Calculated properties

Hf3ZrS3Se5 [P3m1], tantalum substitutional on hafnium (Ta_Hf) (site 3 of 3), 1 in 9 / PBE+D3(BJ) (remark: doubtful: the moment doesn't fit the electron count, so bands are partly filled on this k-mesh) / cell spin magnetic moment: 0.586 μB / highest spin moment of any atom: 0.207 μB
NbAsO5 [P4/nmm], molybdenum substitutional on arsenic (Mo_As), 1 in 4 / mBJ / cell spin magnetic moment: 1 μB / highest spin moment of any atom: 0.586 μB
InGaAlSb3 [P3m1], neutral Sb vacancy (next to 1 Al and 3 In), 24-atom cell / LDA (remark: doubtful) / cell spin magnetic moment: 0.065 μB / highest spin moment of any atom: 0.004 μB
CdMnSeTe [Cm], antimony substitutional on selenium (Sb_Se), 1 in 8 / PBEsol / cell spin magnetic moment: 1 μB / highest spin moment of any atom: 3.957 μB
Al4Se3S [P3m1], tin substitutional on aluminum (Sn_Al) (site 2 of 4), 1 in 16 / PBE+D3 (remark: doubtful) / cell spin magnetic moment: 0.111 μB / highest spin moment of any atom: 0.004 μB
Ge3Si3N8 [P-6], neutral nitrogen-on-silicon antisite (N_Si), 28-atom cell / revPBE+D3(BJ) (remark: doubtful) / cell spin magnetic moment: 0.499 μB / highest spin moment of any atom: 0.117 μB
InGaPAs [P3m1], germanium substitutional on gallium (Ge_Ga) (next to 4 As), 1 in 9 / PBE+D3(BJ) (remark: doubtful) / cell spin magnetic moment: 0.256 μB / highest spin moment of any atom: 0.027 μB
CsK5Cl6 [C2/m], Te substituting for Cl (next to 6 K), 5.56% Te / mBJ (remark: doubtful) / cell spin magnetic moment: 1 μB / highest spin moment of any atom: 0.488 μB
Sn2GeSi3N8 [Pm], neutral nitrogen-site vacancy (V_N) (site 2 of 8), 28-atom cell / PBE (remark: doubtful) / cell spin magnetic moment: 0.458 μB / highest spin moment of any atom: 0.037 μB
monoclinic BiVO4 [C2/c], Si substituting for Bi, 1 in 4 / PBEsol / cell spin magnetic moment: 0.997 μB / highest spin moment of any atom: 0.646 μB
rock-salt SrS [Fm-3m], Cl substituting for S, 1 in 16 / PBEsol+D3(BJ) (remark: doubtful) / cell spin magnetic moment: 0.180 μB / highest spin moment of any atom: 0.004 μB
TiAsCl [P3m1], neutral lithium at an interstitial site (Li_i), under +1% of biaxial strain in the (0001) plane, 27-atom cell / vdW-DF (remark: doubtful) / cell spin magnetic moment: 0.223 μB / highest spin moment of any atom: 0.028 μB
TiSiN2O [Cc], neutral nitrogen-site vacancy (V_N) (next to 2 Si and 1 Ti), 30-atom cell / vdW-DF-C09 / cell spin magnetic moment: 1 μB / highest spin moment of any atom: 0.429 μB
tetragonal BaTiO3 [P4mm], neutral hydrogen at an interstitial site (H_i), 40-atom cell / r²SCAN / cell spin magnetic moment: 1 μB / highest spin moment of any atom: 0.345 μB
ceria (CeO2), lanthanum substitutional on cerium (La_Ce), 25% La / HSE06 (remark: doubtful) / cell spin magnetic moment: 0.111 μB / highest spin moment of any atom: 0.014 μB
Ga5P2As2Sb [Cm], iron substitutional on gallium (Fe_Ga) (next to 3 P and 1 Sb), 1 in 15 / PBE (remark: doubtful: the moment doesn't fit the electron count, so bands are partly filled on this k-mesh) / cell spin magnetic moment: 4 μB / highest spin moment of any atom: 3.035 μB